Task: estimate the PBE result for Co2AgPd (P-6m2, hexagonal) (uniaxially strained by +0.8% along [1-100]).
Answer: mean atomic volume 14 A^3/atom

Q: What does SevenNet-l3i5 (machine-learned potential) give for LaLuO3 (Pnma, orthorhombic) (uniaxially strained by +1.5% along [010])?
A: The mean atomic volume is 15 A^3/atom.

Q: What does PBEsol give for Pu2C3-type Y2C3 (uniaxially strained by -0.5% along [111])?
A: The mean atomic volume is 14 A^3/atom.

Task: estimate the SevenNet-l3i5 (machine-learned potential) result for MnFeCo3Ni3 (P-4m2, tetragonal).
Answer: mean atomic volume 11 A^3/atom